| compound | space group | case | theory | remark | result |
|---|---|---|---|---|---|
| orthorhombic LuSc₂InGaN₅ | Imm2 | - | PBEsol | doubtful | hole conductivity effective mass (directional harmonic mean) 0.466 mₑ |
| Ti3Ru2Ga | P4/mmm | - | MACE-MPA-0 (machine-learned potential) | - | elastic constant C44 69.47 GPa; VRH Poisson's ratio 0.354; isotropic aggregate VP 5.404 km s⁻¹; transverse sound velocity vt of the polycrystalline aggregate 2.571 km s⁻¹; θD from elastic constants 348.9 K |
| tetragonal TiAg₂Sb | P4/mmm | in the unit cell of TiCu₂Sb | HISS | - | computed energy gap 0.0 eV |
| monoclinic Ca₃CoC₄ | C2/m | +1% biaxial strain parallel to (100) | vdW-DF-cx | - | D(E) averaged from about 0.2 eV below to about 0.2 eV above EF 0.306 states/eV per atom; energy relative to the unstrained structure 0.763 meV/atom; mean biaxial stress (tension positive) 0.858 GPa |
| tetragonal Cs₃TlCl₄ | I4/mmm | - | r2SCAN+D3(BJ)-ATM | - | hole conductivity effective mass (directional harmonic mean) 0.889 mₑ; highest Gamma-point phonon wavenumber of the calculated cell 131.0 cm⁻¹ |
| quaternary Heusler CrFeCoGa | F-43m | - | MGGAC | doubtful: the cells may be in different spin or electronic states, so their differences needn't come from the stated change | D(E) averaged from about 0.2 eV below to about 0.2 eV above EF 1.103 states/eV per atom; average electron speed at the Fermi level 2.125 10⁵ m/s; spin polarisation near the Fermi level -25.32 %; largest atomic spin magnetic moment 2.323 μB |
| cubic NiIn₂ | Fm-3m | - | r2SCAN | - | lattice constant a 6.170 Å; mass density 8.153 g cm⁻³; average nearest-neighbor distance 2.672 Å; avg. distance from Ni to its 8 NNs 2.672 Å |
| CaLiBi | I4/mmm | - | r2SCAN | without LO-TO splitting | highest optical phonon frequency at Γ 290 cm⁻¹ |